Computed values

Sr-doped tetragonal (P42/nmc) ZrO2 with Sr on 3.12% of cation sites and compensating vacancies on 1.56% of O sites, polar-phase (111) in-plane lattice, ε∥ = +2%, this phase in its lowest-energy epitaxial orientation, single quasirandom Zr31SrO63 supercell
functional: DFT-r2SCAN
remark: the same calculation in r2SCAN+rVV10 missed its lab check; the tetragonal cell is distorted, and is tetragonal only on average
energy above the polar Pca2_1 film: 6.5 meV per formula unit

one Ru atom on free-standing monolayer 1H-MoS2 with one S vacancy in the upper face, at 4% biaxial tension, at the transition state for passing through
functional: r2SCAN+rVV10
height above the mid-plane of the sheet: -1.58 Å
electrons lost by Ru according to Bader charge analysis: 0.13 e
site-projected moment of Ru (Hirshfeld scheme): 0.57 μ_B
net spin moment: 2 μ_B
shortest Ru–S interatomic distance: 2.17 Å
shortest Ru–Mo interatomic distance: 2.47 Å

OH-terminated α-Al2O3(0001) with a bridging OH density of 15.3 nm⁻², ordered monolayer of the aminosilane C14H16F17NSi (O-H* + R-SiMe2(NMe2) → O-SiMe2R* + HNMe2, R = 1H,1H,2H,2H-perfluorodecyl), 2.56 molecules/nm², 2 per cell
functional: rev-vdW-DF2
remark: this kind of calculation missed its lab check; such changes were mostly too negative
work function change upon coating (vacuum level shift, no band bending): 1.17 eV

SrSnO3 crystallized in a perovskite lattice, Pnma phase, (110) film biaxially strained by -2%, pseudocubic setting with a ≤ b
functional: DFT-PBEsol
remark: not checked against measurements
length of lattice vector a: 4.042 Å
cell length b: 4.042 Å
c-axis length: 3.963 Å
cell volume per formula unit: 64.71 Å3
average cation–anion–cation bond angle between linked octahedra: 155.0 °
max. cell-angle deviation from 90°: 2.2 °

amorphous HfO2 with 6.7 OH/nm², reaction OH* + BuCCH → C6H9* + H2O (BuCCH = 1-hexyne), lateral cell area: 1.19 nm²
functional: HSE06-D3(BJ)//r2SCAN+rVV10
remark: not checked against measurements; one patch of a glass that a learned potential made
ΔEr for forming the adsorbed products from the non-interacting reactants: -0.44 eV
ΔE_rxn (separated reactants → separated products): 0.39 eV
energy of desorption of the volatile product: 0.83 eV

Ge-doped layered hexagonal Al0.67Sc0.33N with charge-compensating cation vacancies (Ge on 18.8%, vacancies on 6.25% of cation sites), layers held flat, fully relaxed, single Al20Sc16Ge9N48 SQS
functional: HSE06 on r2SCAN+rVV10 geometries
remark: this method missed its lab check
theoretical bandgap (counting any defect levels): 3.09 eV

cubic dititanium carbide, after r2SCAN structural relaxation
functional: LAK + Boltzmann transport with a constant mean free path
remark: the same calculation in r2SCAN missed its lab check
ordinary low-field Hall coefficient RH at 295 K (negative for electrons): 5.08 ×10⁻¹⁰ m³/C

amorphous SiO2 with 4.1 OH/nm², bis(ethylcyclopentadienyl)ruthenium adsorbed on a full inhibitor layer of trimethoxy(phenyl)silane (bound by SiPh(OMe)3 + H* → SiC8H11O2* + CH4O; 2.1 per nm²), lateral cell area: 1.45 nm²
functional: transition-state theory on rev-vdW-DF2//r2SCAN+rVV10
remark: not checked against measurements; one patch of a glass that a learned potential made; the slab has a lower form; with estimated vibrations
log10 of the rate constant for non-dissociative desorption in s⁻¹ at 150 °C: 12.2

elementary step *AlF + *H → *Al + *HF over Mo(111)
functional: RPBE//rev-vdW-DF2
activation energy Ea (reference: reactants adsorbed separately): 1.96 eV

the reaction cyclo[C(C(CH2)(CH3))CHCHC(CH3)CHCH]* + O* → cyclo[C(C(CH)(CH3))CHCHC(CH3)CHCH]* + OH* on Ru(0001)
functional: optB88-vdW//rev-vdW-DF2
remark: not checked against measurements
energy of reaction with all species adsorbed separately: 0.55 eV

a-InGaZnO4 model prepared by cooling at 3 K/ps, Zn atom (bonded to 4 O; 3.65 Å from the defect) at interstitial H (charge -1; as a hydroxyl; nearest metals Zn at 2.5 Å, Ga at 2.7 Å, Ga at 2.8 Å, Zn at 2.8 Å and In at 2.9 Å)
functional: DFT-r2SCAN
remark: such values missed their lab check; a learned potential made the glass; metals trap two of the electrons, and in HSE06 such forms are almost never as stable as charge +1
C_Q(⁶⁷Zn): -11.3 MHz
η (EFG): 0.36

AlN(0001) surface terminated by NH2 on three quarters of the top Al and by NH3 on the remaining quarter, reaction NH2* + butanal → N=C4H8* + H2O, cell footprint 1.00 nm², gas pressure set to 10 Pa
functional: transition-state theory on ωB97M-V//r2SCAN+rVV10
remark: r2SCAN+rVV10 missed its lab check on sticking probabilities; a higher saddle may lie on the way; a lower path may exist; a lower, reacted state exists; other bonds change too; the polar slab has an unscreened field; with estimated vibrations
Arrhenius activation energy of the surface reaction starting from the adsorbed state at 250 °C: 2.18 eV
log10(k/s⁻¹) from the adsorbed state at 250 °C: -10.3
log10 of the reverse rate constant in s⁻¹ at 250 °C: -4.4
log10 of the fraction of impinging molecules that react at 250 °C: -22.5

tin-doped ZrO2 in the polar Pca2_1 phase, Sn on 18.8% of cation sites, zero stress, one Zr26Sn6O64 SQS supercell, coherent switching, oxygen moving across the cation planes, Pbcm pathway
functional: HSE06 on r2SCAN+rVV10 geometries
remark: not checked against measurements
transition-state energy for polarization switching, relative to the initial polar state: 170.6 meV per formula unit

silicon carbide (P63mc, #186), polytype 4H, shear plane (0001), shear direction [2-1-10], other σij = 0
functional: DFT-r2SCAN
Cauchy shear stress at 1.4% shear strain: 2.42 GPa
Cauchy shear stress at 3.5% shear strain: 6.02 GPa
Cauchy shear stress at 7% shear strain: 11.8 GPa
Cauchy shear stress at 10.5% shear strain: 17.3 GPa
Cauchy shear stress at 14% shear strain: 22.2 GPa
Cauchy shear stress at 17.5% shear strain: 26.4 GPa

SiO2/Si(110) interface, Si dangling bond (backed by three Si, a centre of the Pb family) near the interface, 0.9 Å into the Si from interface 1, total charge 0, reaction: Si• + H2O → Si-OH + H
functional: DFT-r2SCAN
remark: one path at one site in one model; the bonds that change differ from those named; the released atom ends up bonded, not free; not checked against measurements
apparent reaction barrier measured from the isolated neutral dangling bond and gaseous H2O: 0.68 eV
energy change from the isolated neutral dangling bond and gaseous H2O to the final state: -0.29 eV

MoSi2 (I4/mmm), slip by [100] on (011), between atomic planes 0.98 Å apart
functional: PBEsol on r2SCAN geometries
remark: not checked against measurements
unstable stacking fault energy γ_usf with relaxation only normal to the slip plane: 2101 mJ/m²

Si (Fd-3m), ordered alloy with C on 1 of 16 Si sites, neutral Si15C cell of symmetry F-43m, in tension along [111], other stresses relaxed
functional: DFT-r2SCAN
volumetric strain at a tensile strain of 1%: 0.7 %
volumetric strain at a tensile strain of 2.5%: 1.7 %
volumetric strain at a tensile strain of 5%: 3.4 %
volumetric strain at a tensile strain of 7.5%: 5.2 %
volumetric strain at a tensile strain of 8.8%: 6.2 %
volumetric strain at a tensile strain of 10%: 7.1 %

reaction AlH2(Cp)* → AlH(Cp)* + H* on Al-terminated θ-CuAl2(001)
functional: harmonic transition-state theory on r2SCAN+rVV10//rev-vdW-DF2
remark: the same calculation in rev-vdW-DF2 missed its lab check on barriers; the saddle is mainly another motion than the bond's breaking
log10 kf(200 °C) in s⁻¹: 6.6
log10 kf(300 °C) in s⁻¹: 7.8
log10 kf(400 °C) in s⁻¹: 8.6
log10 kb (s⁻¹ per site, unit coverages) at 300 °C: 10.2
log10 of the reaction probability per gas-surface collision at 300 °C: 0.0

gas-phase dissociative electron attachment e⁻ + GeCl(NMe2)2 → Ge(NMe2)2 + Cl⁻
functional: B2GP-PLYP-D3(BJ)//ωB97X-D3(BJ)
remark: not checked against measurements
Eth (thermochemical, 0 K): -1.31 eV

beta-Si3N4 (0001) surface, 6.0 NH2/nm² + 6.0 NH/nm², reaction N-SiH2(NEt2)* + NH3 → N-SiH2(NH2)* + HNEt2 (co-reactant's ligand exchange; following N-H* + SiH2(NEt2)2 → N-SiH2(NEt2)* + HNEt2; the grafted Si is bonded to one NH of the surface), 1.50 nm² slab cell
functional: RPBE//r2SCAN+rVV10
remark: r2SCAN+rVV10 missed its lab check on barriers
activation energy from the adsorbed state: 1.24 eV
ETS − E(separated reactants): 1.37 eV
reverse activation barrier measured from the adsorbed final state: 1.55 eV
Ea,overall incl. desorption (largest energy increase from any state to a later one): 1.37 eV

amorphous In-Ga-Zn oxide (In:Ga:Zn = 2:2:1), O atom (bonded to 2 Ga and 1 Zn at 1.82 to 2.04 Å), defect-free, quenched sample 4
functional: HSE06 on r2SCAN geometries
remark: such values missed their lab check; a learned potential made the glass
¹⁷O quadrupole coupling C_Q (eQV_zz/h): 6.34 MHz

Co (P63/mmc), cleavage through a sheet of Sb on Co sites in the (0001) plane, 4.78 Sb per nm² or 1 per 4 primitive cells of the plane, neutral cell, cut between atomic planes 1.98 Å apart
functional: r2SCAN on rescaled PBEsol geometries
remark: the same calculation in PBEsol missed its lab check
change in relaxed cleavage energy per antimony atom (energy of segregation from the crystal to the cleaved surface, negative means embrittlement): -2.58 eV
relative change in relaxed work of separation with respect to the pure crystal: -44.6 %

cubic diamond (carbon), Va_C-N_C associate, charge state -1, S = 1, approximately C_3v symmetry
functional: DD-PBE0 on HSE06 geometries
remark: such values missed their lab check; not corrected for spin contamination
DSS: 3317 MHz
unsigned ZFS E value (electron spin dipolar term only): 0.00 MHz

iron (Im-3m, #229), FM spin configuration
functional: RPBE
unrelaxed bulk modulus (homogeneous strain, fixed internal coordinates): 164 GPa

the reaction SiI* + H* → HI* + Si* on Si-terminated NbSi2(10-12)
functional: harmonic transition-state theory on optB88-vdW//rev-vdW-DF2
remark: the same calculation in rev-vdW-DF2 missed its lab check on barriers; a pose with a barely broken bond is lower; the saddle is mainly another motion than the bond's breaking
common logarithm of the rate constant of the forward reaction in s⁻¹ per site, at 200 °C and unit coverages: -6.6
common logarithm of the rate constant of the forward reaction in s⁻¹ per site, at 300 °C and unit coverages: -3.0
common logarithm of the rate constant of the forward reaction in s⁻¹ per site, at 400 °C and unit coverages: -0.4

the gas-phase ion-pair formation e⁻ + Ir(O2CH) → Ir⁺ + O2CH⁻ + e⁻
functional: r2SCAN-D4//ωB97X-D3(BJ)
remark: not checked against measurements; a ground state's spin is unsure
Eth (thermochemical, 0 K): 8.70 eV

an S vacancy near the interface of h-BN on monolayer MoS2, 1.5 Å into the monolayer MoS2 from interface 1, total charge 0, reaction: the S vacancy + H2 → 2 H on its cations
functional: r2SCAN+rVV10 + harmonic transition-state theory
remark: one path at one site in one model; may include a change elsewhere in the stack; a lower spin state wasn't relaxed; only H's modes are counted; no tunnelling; not checked against measurements
KIE (kH/kD) of the forward reaction at 125 °C: 1.6
KIE (kH/kD) of the forward reaction at 400 °C: 1.6
KIE (kH/kD) of the reverse reaction at 125 °C: 1.0
KIE (kH/kD) of the reverse reaction at 400 °C: 1.1

appearance of Cl⁺ from gaseous AlCl3(PH3) under electron impact (co-products: AlCl2(PH3) + 2 e⁻)
functional: B2GP-PLYP-D3(BJ)//ωB97X-D3(BJ)
remark: not checked against measurements
Eth (thermochemical, 0 K): 18.06 eV

Mg2Ru5B4 (Pbam), r2SCAN structure, axes c < a < b
functional: DFT-PBEsol
G/A (ballistic) across (001): 0.556 ×10¹⁵ S/m²
G/A (ballistic) across (100): 0.272 ×10¹⁵ S/m²
G/A (ballistic) across (010): 0.403 ×10¹⁵ S/m²
G/A (ballistic) across (110): 0.344 ×10¹⁵ S/m²
G/A (ballistic) across (101): 0.539 ×10¹⁵ S/m²
G/A (ballistic) across (011): 0.549 ×10¹⁵ S/m²

Ge (Fd-3m) doped with 1.56 at.% substitutional C (6.8×10²⁰ cm⁻³), periodically doped with neutral impurities, r2SCAN cell parameters from before doping, excluding SOC, CB edge read at the L point
functional: DFT-r2SCAN
remark: not checked against measurements; the doped cell is a semimetal
E(lowest split CBM level, doped) − E_CBM(undoped): -0.575 eV
spectral weight carried by the lowest level arising from the conduction-band-edge splitting: 10 %
doping-induced shift of the second-lowest level of the split conduction band edge: -0.038 eV
spectral weight of the second-lowest level of the split conduction band edge: 71 %
3rd-lowest CBM sublevel shift (doped minus undoped): 0.013 eV
spectral weight of the third-lowest level into which the conduction band edge splits: 13 %

splitting of chemisorbed CNH2 into adsorbed CNH and a hydrogen adatom on Si-terminated Mo3Si(110)
functional: r2SCAN+rVV10//rev-vdW-DF2
remark: not checked against measurements
energy of reaction with all species adsorbed separately: 0.53 eV

the aqueous conversion of [Y(H2PO4)(H2O)7]²⁺ (square antiprismatic, singlet, ligand bound by 1 phosphoryl O, protonated at phosphoryl O ×2) to [Y(H2PO4)(H2O)8]²⁺ (tricapped trigonal prismatic, singlet, ligand bound by 1 phosphoryl O, protonated at phosphoryl O ×2), balanced by liquid water; ligand, in any protonation state: phosphate
functional: PBE0-D3(BJ)/SMD//B3LYP-D4 with no outer waters
remark: not checked against measurements
standard Gibbs free energy change at 25 °C: 16.9 kJ mol⁻¹